First-principles data

the aqueous cleavage of the Si-O bond of Si(OH)3-OPO(OH)2 (a cluster model of phosphosilicate glass) by acid hydrolysis with H3O⁺, 3 further explicit waters, etchant at 1 mol/L, associative path / ωB97M-V/SMD//B3LYP-D4 (remark: this method missed its lab check; probably too high, as the hydronium must stay beside the bond) / electronic energy of the reactant complex relative to the separated reactants -65.7 kJ/mol / electronic energy of the first transition state relative to the separated reactants (Si-O forms) -42.1 kJ/mol / electronic energy of the first intermediate relative to the separated reactants (adduct) -48.2 kJ/mol / electronic energy of the second transition state relative to the separated reactants (H transfer) -20.6 kJ/mol / electronic energy of the second intermediate relative to the separated reactants (adduct) -20.2 kJ/mol / electronic energy of the third transition state relative to the separated reactants (Si-O breaks) -19.4 kJ/mol
H₃O⁺-assisted cleavage of the Si–O bond by H₃PO₄ in water for the SiF₃-OSiH₃ cluster model of SiO₂, 3 more waters included explicitly, 1 mol dm⁻³ etchant with its components already associated, proceeds associatively / ωB97M-V/SMD//B3LYP-D4 (remark: this method missed its lab check) / electronic energy of the reactant complex relative to the separated reactants -34.8 kJ/mol / electronic energy of the first transition state relative to the separated reactants (Si-O forms) -24.6 kJ/mol / electronic energy of the first intermediate relative to the separated reactants (adduct) -46.9 kJ/mol / electronic energy of the second transition state relative to the separated reactants (H transfer) -12.1 kJ/mol / electronic energy of the second intermediate relative to the separated reactants (adduct) -15.8 kJ/mol / electronic energy of the product complex relative to the separated reactants -36.5 kJ/mol
the aqueous cleavage of the Ta-O bond of TaO(OH)2-OTaO(OH)2 (a cluster model of Ta2O5) by acetic acid, 3 further explicit waters, etchant at 1 mol/L, a path on which the metal first binds the new group / ωB97M-V/SMD//B3LYP-D4 (remark: this method missed its lab check; includes the metal's uptake of water; the metal may hold too few waters; forms with a further bridge, which can be much lower, were left out) / electronic energy of the reactant complex relative to the separated reactants -133.0 kJ/mol / electronic energy of the first transition state relative to the separated reactants (Ta-O forms) -126.4 kJ/mol / electronic energy of the first intermediate relative to the separated reactants (with the bond whole and a new group other than water on the metal) -170.6 kJ/mol / electronic energy of the second transition state relative to the separated reactants (H transfer) -145.1 kJ/mol / electronic energy of the second intermediate relative to the separated reactants (with the bond whole and a new group other than water on the metal) -161.2 kJ/mol / electronic energy of the third transition state relative to the separated reactants (Ta-O breaks) -96.7 kJ/mol
In₂O₃ etching by aqueous HF₂⁻ plus NH₄⁺ (cluster In(OH)₂(H₂O)-OIn(OH)₂(H₂O), In-O bond broken), microsolvated by 3 additional H2O, c(preassociated etchant) = 1 mol/L, entering ligand first adds to the metal center / ωB97M-V/SMD//B3LYP-D4 (remark: this method missed its lab check; includes the metal's uptake of water; the metal may hold too few waters; forms with a further bridge, which can be much lower, were left out) / electronic energy of the reactant complex relative to the separated reactants -142.5 kJ/mol / electronic energy of the first transition state relative to the separated reactants (In-F forms) -142.8 kJ/mol / electronic energy of the intermediate relative to the separated reactants (with the bond whole and a new group other than water on the metal) -162.8 kJ/mol / electronic energy of the product complex relative to the separated reactants -114.6 kJ/mol
aqueous cleavage of the Si-N bond of SiF2-NH in the ring SiF2NH(SiH2NH)2 (a cluster model of silicon nitride) by water, 3 additional explicit water molecules, pure water, associative mechanism / ωB97M-V/SMD//B3LYP-D4 (remark: this method missed its lab check) / electronic energy of the reactant complex relative to the separated reactants -25.1 kJ/mol / electronic energy of the first transition state relative to the separated reactants (Si-O forms) -7.3 kJ/mol / electronic energy of the first intermediate relative to the separated reactants (adduct) -15.2 kJ/mol / electronic energy of the second transition state relative to the separated reactants (H transfer) 1.9 kJ/mol / electronic energy of the second intermediate relative to the separated reactants (adduct) -33.7 kJ/mol / electronic energy of the third transition state relative to the separated reactants (2 H transfers) -9.9 kJ/mol
B–N bond cleavage in B(OH)₂-NHSiH₃ (a cluster model of SiBN) by OH⁻ in aqueous solution, extra explicit waters: 3, etchant: 1 M, mechanism: associative / ωB97M-V/SMD//B3LYP-D4 (remark: this method missed its lab check) / electronic energy of the reactant complex relative to the separated reactants -61.0 kJ/mol / electronic energy of the first transition state relative to the separated reactants (B-O forms and H transfer) -3.5 kJ/mol / electronic energy of the first intermediate relative to the separated reactants (adduct) -60.4 kJ/mol / electronic energy of the second transition state relative to the separated reactants (H transfer) -31.1 kJ/mol / electronic energy of the second intermediate relative to the separated reactants (adduct) -40.8 kJ/mol / electronic energy of the third transition state relative to the separated reactants (B-N breaks) -34.3 kJ/mol
hydrolytic cleavage by H₃O⁺(aq) of the Si–O bond in Si(NHSiH₃)₂(OH)-OSiH₃ (a molecular model of SiO_xN_y), extra explicit waters: 3, etchant: 1 M, mechanism: associative / ωB97M-V/SMD//B3LYP-D4 (remark: this method missed its lab check) / electronic energy of the reactant complex relative to the separated reactants -40.9 kJ/mol / electronic energy of the first transition state relative to the separated reactants (Si-O forms) -34.0 kJ/mol / electronic energy of the first intermediate relative to the separated reactants (adduct) -52.0 kJ/mol / electronic energy of the second transition state relative to the separated reactants (3 H transfers) -21.5 kJ/mol / electronic energy of the second intermediate relative to the separated reactants (adduct) -84.7 kJ/mol / electronic energy of the third transition state relative to the separated reactants (Si-O forms) -44.6 kJ/mol
Zr–N bond cleavage in Zr(OH)₃-NHZr(OH)₃ (a cluster model of an oxidized zirconium nitride surface) by HF in aqueous solution, 3 additional explicit water molecules, 1 M etchant, pathway in which the metal first binds the incoming group / ωB97M-V/SMD//B3LYP-D4 (remark: this method missed its lab check; includes the metal's uptake of water; the metal may hold too few waters; forms with a further bridge, which can be much lower, were left out) / electronic energy of the reactant complex relative to the separated reactants -218.8 kJ/mol / electronic energy of the first transition state relative to the separated reactants (Zr-F forms) -190.3 kJ/mol / electronic energy of the intermediate relative to the separated reactants (with the bond whole and a new group other than water on the metal) -248.2 kJ/mol / electronic energy of the product complex relative to the separated reactants -291.6 kJ/mol
aqueous-phase Si–O bond scission by H₃PO₄ in the Si model cluster SiH(SiH₃)₂-OH, adduct-free direct pathway, 1 M etchant, 3 added explicit waters / ωB97M-V/SMD//B3LYP-D4 (remark: this method missed its lab check) / electronic energy of the reactant complex relative to the separated reactants -39.1 kJ/mol / electronic energy of the transition state relative to the separated reactants (Si-O forms, Si-O breaks and 3 H transfers) -0.3 kJ/mol / electronic energy of the product complex relative to the separated reactants -47.4 kJ/mol
the aqueous cleavage of the B-N bond of B(OH)2-NHB(NH2)2 (a cluster model of boron nitride) by OH⁻, 3 further explicit waters, etchant at 1 mol/L, associative path / ωB97M-V/SMD//B3LYP-D4 (remark: this method missed its lab check) / electronic energy of the reactant complex relative to the separated reactants -57.3 kJ/mol / electronic energy of the first transition state relative to the separated reactants (B-O forms and H transfer) -9.6 kJ/mol / electronic energy of the first intermediate relative to the separated reactants (adduct) -63.4 kJ/mol / electronic energy of the second transition state relative to the separated reactants (H transfer) -29.9 kJ/mol / electronic energy of the second intermediate relative to the separated reactants (adduct) -47.3 kJ/mol / electronic energy of the third transition state relative to the separated reactants (B-N breaks) -38.9 kJ/mol
the aqueous cleavage of the Si-O bond of Si(OSiH3)(OH)2-OSiH3 (a cluster model of SiO2) by NH2O⁻, 3 further explicit waters, etchant at 1 mol/L, associative path / ωB97M-V/SMD//B3LYP-D4 (remark: this method missed its lab check) / electronic energy of the reactant complex relative to the separated reactants -102.9 kJ/mol / electronic energy of the first transition state relative to the separated reactants (Si-O forms) -53.5 kJ/mol / electronic energy of the intermediate relative to the separated reactants (adduct) -88.3 kJ/mol / electronic energy of the second transition state relative to the separated reactants (Si-O breaks) -46.2 kJ/mol / electronic energy of the product complex relative to the separated reactants -82.7 kJ/mol
aqueous Si(OH)₃-OSi(OSiH₃)₃ + F⁻ reaction (Si–O cleavage, SiO₂ cluster model), extra explicit waters: 3, etchant: 1 M, mechanism: associative / ωB97M-V/SMD//B3LYP-D4 (remark: this method missed its lab check) / electronic energy of the reactant complex relative to the separated reactants -65.2 kJ/mol / electronic energy of the first transition state relative to the separated reactants (Si-F forms) -62.1 kJ/mol / electronic energy of the intermediate relative to the separated reactants (adduct) -74.8 kJ/mol / electronic energy of the second transition state relative to the separated reactants (Si-O breaks) -36.5 kJ/mol / electronic energy of the product complex relative to the separated reactants -49.7 kJ/mol
the aqueous cleavage of the Si-Si bond of SiH(SiH3)F-SiH3 (a cluster model of silicon) by water, 3 further explicit waters, in pure water, associative path / ωB97M-V/SMD//B3LYP-D4 (remark: this method missed its lab check) / electronic energy of the reactant complex relative to the separated reactants -29.5 kJ/mol / electronic energy of the first transition state relative to the separated reactants (Si-O forms and 2 H transfers) 19.5 kJ/mol / electronic energy of the intermediate relative to the separated reactants (adduct) 19.0 kJ/mol / electronic energy of the second transition state relative to the separated reactants (Si-Si breaks and 2 H transfers) 58.9 kJ/mol / electronic energy of the product complex relative to the separated reactants -121.1 kJ/mol
oxidation of the Ga–P bond in the GaP cluster model Ga(OH)₂(H₂O)-PH₂ by Cl₂ in aqueous solution, 3 additional explicit water molecules, 1 M etchant, stepwise oxidation / ωB97M-V/SMD//B3LYP-D4 (remark: this method missed its lab check; includes the metal's uptake of water; the metal may hold too few waters) / electronic energy of the reactant complex relative to the separated reactants -64.5 kJ/mol / electronic energy of the first intermediate relative to the separated reactants (with the bond whole and no new group other than water on the metal after the oxidant has split) -281.4 kJ/mol / electronic energy of the second intermediate relative to the separated reactants (with the bond whole and no new group other than water on the metal after the oxidant has split) -301.1 kJ/mol / electronic energy of the third intermediate relative to the separated reactants (with the bond whole and a new group other than water on the metal after the oxidant has split) -313.7 kJ/mol / electronic energy of the fourth transition state relative to the separated reactants (Ga-P breaks) -306.3 kJ/mol / electronic energy of the product complex relative to the separated reactants -417.9 kJ/mol
Ga–N bond cleavage in Ga(OH)₂(H₂O)-NHGa(OH)₂(H₂O) (a cluster model of GaN) by HCl in aqueous solution, microsolvated by 3 additional H2O, c(preassociated etchant) = 1 mol/L, entering ligand first adds to the metal center / ωB97M-V/SMD//B3LYP-D4 (remark: this method missed its lab check; includes the metal's uptake of water; the metal may hold too few waters; forms with a further bridge, which can be much lower, were left out) / electronic energy of the reactant complex relative to the separated reactants -92.9 kJ/mol / electronic energy of the intermediate relative to the separated reactants (with the bond whole and a new group other than water on the metal) -119.1 kJ/mol / electronic energy of the second transition state relative to the separated reactants (Ga-N breaks) -59.4 kJ/mol / electronic energy of the product complex relative to the separated reactants -131.3 kJ/mol
reaction of HCl with the titanium silicate model compound Ti(OH)₃-OSi(OH)₃ to break the Ti–O bond under aqueous conditions, microsolvated by 3 additional H2O, c(preassociated etchant) = 1 mol/L, entering ligand first adds to the metal center / ωB97M-V/SMD//B3LYP-D4 (remark: this method missed its lab check; includes the metal's uptake of water; the metal may hold too few waters; forms with a further bridge, which can be much lower, were left out) / electronic energy of the reactant complex relative to the separated reactants -95.4 kJ/mol / electronic energy of the first transition state relative to the separated reactants (Ti-Cl forms) -82.5 kJ/mol / electronic energy of the first intermediate relative to the separated reactants (with the bond whole and a new group other than water on the metal) -105.9 kJ/mol / electronic energy of the second transition state relative to the separated reactants (H transfer) -56.2 kJ/mol / electronic energy of the second intermediate relative to the separated reactants (with the bond whole and a new group other than water on the metal) -65.4 kJ/mol / electronic energy of the third transition state relative to the separated reactants (Ti-O breaks) -49.3 kJ/mol
Si-N bond breaking by acid hydrolysis (H₃O⁺ in water, Si3N4 cluster model Si(NHSiH₃)(OH)₂-NHSiH₃), extra explicit waters: 3, etchant: 1 M, mechanism: associative / ωB97M-V/SMD//B3LYP-D4 (remark: this method missed its lab check) / electronic energy of the reactant complex relative to the separated reactants -53.9 kJ/mol / electronic energy of the first transition state relative to the separated reactants (Si-O forms) -32.4 kJ/mol / electronic energy of the first intermediate relative to the separated reactants (adduct) -56.4 kJ/mol / electronic energy of the second transition state relative to the separated reactants (H transfer) -42.8 kJ/mol / electronic energy of the second intermediate relative to the separated reactants (adduct) -48.2 kJ/mol / electronic energy of the third transition state relative to the separated reactants (H transfer) -42.0 kJ/mol
neutral hydrolysis of the Si–O bond in SiF₃-OPO(OH)₂ (a cluster model of phosphosilicate glass) in aqueous solution, 3 additional explicit water molecules, pure water, associative mechanism / ωB97M-V/SMD//B3LYP-D4 (remark: this method missed its lab check) / electronic energy of the reactant complex relative to the separated reactants -62.3 kJ/mol / electronic energy of the first transition state relative to the separated reactants (Si-O forms) -62.7 kJ/mol / electronic energy of the first intermediate relative to the separated reactants (adduct) -91.1 kJ/mol / electronic energy of the second transition state relative to the separated reactants (H transfer) -74.5 kJ/mol / electronic energy of the second intermediate relative to the separated reactants (adduct) -99.9 kJ/mol / electronic energy of the third transition state relative to the separated reactants (Si-O breaks) -81.1 kJ/mol
the aqueous cleavage of the Si-Si bond of Si(OSiH3)(SiH3)2-SiH3 (a cluster model of silicon under its native oxide) by F⁻, 3 further explicit waters, etchant at 1 mol/L, associative path / ωB97M-V/SMD//B3LYP-D4 (remark: this method missed its lab check) / electronic energy of the reactant complex relative to the separated reactants -47.5 kJ/mol / electronic energy of the first transition state relative to the separated reactants (Si-F forms) -28.5 kJ/mol / electronic energy of the first intermediate relative to the separated reactants (adduct) -44.0 kJ/mol / electronic energy of the second intermediate relative to the separated reactants (with the bond broken and a new group on the center) -5.7 kJ/mol / electronic energy of the third transition state relative to the separated reactants (2 H transfers) 36.8 kJ/mol / electronic energy of the product complex relative to the separated reactants -130.3 kJ/mol
oxidation of the Si-Si bond in the silicon cluster model SiH₂F-SiH₃ by H₂O₂ in aqueous solution, 3 additional explicit water molecules, 1 M etchant, stepwise oxidation / ωB97M-V/SMD//B3LYP-D4 (remark: this method missed its lab check) / electronic energy of the reactant complex relative to the separated reactants -27.6 kJ/mol / electronic energy of the first transition state relative to the separated reactants (Si-O forms and 2 H transfers) 1.9 kJ/mol / electronic energy of the intermediate relative to the separated reactants (adduct) -7.2 kJ/mol / electronic energy of the second transition state relative to the separated reactants (2 Si-O bonds form, Si-Si breaks, O-O breaks and 2 H transfers) 44.2 kJ/mol / electronic energy of the product complex relative to the separated reactants -568.0 kJ/mol
the aqueous cleavage of the Si-N bond of SiF-NH at a corner of the cage Si4(NH)6, whose other corners bear H (a cluster model of silicon nitride) by water, 3 further explicit waters, in pure water, associative path / ωB97M-V/SMD//B3LYP-D4 (remark: this method missed its lab check) / electronic energy of the reactant complex relative to the separated reactants -35.1 kJ/mol / electronic energy of the first transition state relative to the separated reactants (Si-O forms and 3 H transfers) 28.6 kJ/mol / electronic energy of the first intermediate relative to the separated reactants (adduct) -87.5 kJ/mol / electronic energy of the second intermediate relative to the separated reactants (adduct) -87.6 kJ/mol / electronic energy of the second transition state relative to the separated reactants (Si-N breaks) -83.7 kJ/mol / electronic energy of the product complex relative to the separated reactants -148.0 kJ/mol
aqueous cleavage of the Si-H bond of SiH-H on an edge of a ten-atom cage cut from silicon and capped with H, as on a (100) face (a cluster model of silicon) by OH⁻, extra explicit waters: 3, etchant: 1 M, mechanism: associative / ωB97M-V/SMD//B3LYP-D4 (remark: this method missed its lab check) / electronic energy of the reactant complex relative to the separated reactants -24.0 kJ/mol / electronic energy of the first transition state relative to the separated reactants (Si-O forms) -19.8 kJ/mol / electronic energy of the first intermediate relative to the separated reactants (adduct) -47.1 kJ/mol / electronic energy of the second transition state relative to the separated reactants (Si-H breaks) 0.4 kJ/mol / electronic energy of the second intermediate relative to the separated reactants (with the bond broken and a new group on the center) -3.3 kJ/mol / electronic energy of the third transition state relative to the separated reactants (H transfer) 0.1 kJ/mol
aqueous cleavage of the Si-Si bond of SiH-Si across the dimer of a nine-atom cage cut from Si(100) and capped with H (a cluster model of silicon) by F⁻, extra explicit waters: 3, etchant: 1 M, mechanism: associative / ωB97M-V/SMD//B3LYP-D4 (remark: this method missed its lab check) / electronic energy of the reactant complex relative to the separated reactants -26.0 kJ/mol / electronic energy of the first transition state relative to the separated reactants (Si-F forms) 12.1 kJ/mol / electronic energy of the first intermediate relative to the separated reactants (adduct) -9.4 kJ/mol / electronic energy of the second intermediate relative to the separated reactants (with the bond broken and a new group on the center) -1.9 kJ/mol / electronic energy of the third intermediate relative to the separated reactants (with the bond broken and a new group on the center) -1.0 kJ/mol / electronic energy of the fourth transition state relative to the separated reactants (H transfer) 26.3 kJ/mol
rupture of the In–As bond of In(OH)₂(H₂O)-AsH₂ (a molecular model of InAs) on attack by acetic acid in water, 3 additional explicit water molecules, 1 M etchant, pathway in which the metal first binds the incoming group / ωB97M-V/SMD//B3LYP-D4 (remark: this method missed its lab check; includes the metal's uptake of water; the metal may hold too few waters) / electronic energy of the reactant complex relative to the separated reactants -89.1 kJ/mol / electronic energy of the first transition state relative to the separated reactants (In-O forms) -79.5 kJ/mol / electronic energy of the first intermediate relative to the separated reactants (with the bond whole and a new group other than water on the metal) -106.4 kJ/mol / electronic energy of the second transition state relative to the separated reactants (In-O forms and H transfer) 13.6 kJ/mol / electronic energy of the second intermediate relative to the separated reactants (with the bond whole and a new group other than water on the metal) -57.1 kJ/mol / electronic energy of the third transition state relative to the separated reactants (In-O breaks) -18.4 kJ/mol